1. Si, substitutional B impurity adjacent to a Mn interstitial, charge 0, spin 2, about Cs symmetry, nucleus: Si with 4 Si at 2.35 to 2.36 Å, 4.8 Å from the atom with the most spin, mean of 2 alike: DD-PBE0 on HSE06 geometries (remark: the isotropic part lacks core polarization) isotropic HFCC of ²⁹Si -4.09 MHz, A$_{dip}$(²⁹Si) (A∥ = A$_{iso}$ + 2A_dip) -0.87 MHz